[r2SCAN+U, harmonic] WLi4O5 [C2/m, #12]: lowest optical phonon at Γ (negative if imaginary) by r2SCAN+U = -38 cm⁻¹, highest phonon at Γ without the LO shift by r2SCAN+U = 852 cm⁻¹, lowest phonon among the waves that double the cell (negative if imaginary) by r2SCAN+U = -53 cm⁻¹, most imaginary phonon (negative, or 0 if there is none) by r2SCAN+U = -53 cm⁻¹, top of the phonon spectrum by r2SCAN+U = 867 cm⁻¹
[optB86b-vdW] Bi2TeI [R-3m, #166]: magnetic moment = 0.0 μB/atom
[r2SCAN] CdRh2H2 [I4/mmm, #139]: formation energy = 0.0 eV/atom
[r2SCAN, for one domain at 0 K] ScBi2KO6 [R3, #146]: size of the longitudinal piezoelectric coefficient d along c = 8.6 pC/N
[PBE] Bi3Pt2Li [P-4m2, #115]: density = 11.40 g/cm³, energy above competing phases = 34 meV/atom, cohesive energy = 3.69 eV/atom, states at Fermi level = 0.45 per eV per atom
[r2SCAN] KPtC3N3 [C2, #5]: density = 3.31 g/cm³, energy above competing phases = 77 meV/atom, cohesive energy = 5.58 eV/atom
[r2SCAN] CdYSi [I4/mmm, #139]: volume = 22 Å³/atom
[r2SCAN] ScSiS [P4/nmm, #129]: density = 3.35 g/cm³, cohesive energy = 5.18 eV/atom, states at Fermi level = 0.285 per eV per atom
[r2SCAN] La3SnN [Pm-3m]: phonon-limited resistivity at 300 K along the best direction in r2SCAN = 44.21 μΩ cm, ratio of the highest to the lowest resistivity by direction in r2SCAN = 1, phonon-limited resistivity at 77 K by Ziman's formula in r2SCAN = 8.49 μΩ cm, rise of the phonon-limited resistivity with temperature at 300 K in r2SCAN = 0.36 % per K, Drude lifetime of the electrons at 300 K in r2SCAN = 6.5 fs, plasma energy in r2SCAN = 4.13 eV
[rev-vdW-DF2] SnI2·2H2O [I-4m2, #119]: magnetic moment = 0.0 μB/atom
[r2SCAN with spin-orbit coupling] Pt2H [P-6m2, #187]: mean spin splitting at the Fermi level in r2SCAN = 60 meV
[HSE06] stannite Cu2HgGeS4 [I-42m]: calculated least direct gap = 1.09 eV [measured: Cu2HgGeS4 (high-temperature orthorhombic, Pmn21): band gap = 1.6 eV]
[HSE06] Bi2Br3Cl3 [P-3]: calculated band gap = 4.0 eV
[r2SCAN, for the best-conducting or the mean polarisation] Li7Sn3 [P21/m] (remark: above a zero of ε1 at 0.84 eV that is too damped to count): energy of the lowest plasmon for the best-conducting or the mean polarisation = 12.69 eV
[r2SCAN] BaBiBr [P4/nmm]: magnetic moment = 0.0 μB/atom
[r2SCAN] bismuth metasilicate [Aem2, #39]: hole mass in the heaviest direction = 4.65 mₑ, holes' distance to the next band at their edge = 0.40 eV, electrons' least distance to the next band, among the states near their edge = 0.91 eV, holes' least distance to the next band, among the states near their edge = 0.31 eV
[r2SCAN] CaZnSb [P63/mmc]: formation energy = -0.8 eV/atom
[G0W0 from r2SCAN (with r2SCAN's spin-orbit coupling added)] CdLiKTe2 [P3m1, #156]: calculated least direct gap by G0W0 with spin-orbit coupling = 2.17 eV, calculated excess of the least direct gap over the band gap by G0W0 with spin-orbit coupling = 0.00 eV
[r2SCAN] Sr4NiPtCu2 [P-6m2]: logarithmic mean energy of the phonons that couple in r2SCAN = 10.2 meV, product of λ and the phonons' mean square energy = 33 meV²
[r2SCAN, averaged at 300 K] In3LaO6 [R-3, #148]: mean hole mass = 4.86 mₑ
[HSE06] PZT 50/50 [P4mm, #99]: calculated least direct gap = 3.94 eV
[r2SCAN] BaBe2Si2 [I4/mmm]: density = 3.94 g/cm³, energy above competing phases = 148 meV/atom, cohesive energy = 3.92 eV/atom, states at Fermi level = 0.14 per eV per atom
[r2SCAN, of the electrons alone, at long wavelengths] cubic perovskite cesium tantalate: refractive index = 2.390, birefringence = 0.000
[r2SCAN+rVV10] ZrIn2Br3Cl3 [Cm, #8]: formation energy = -1.5 eV/atom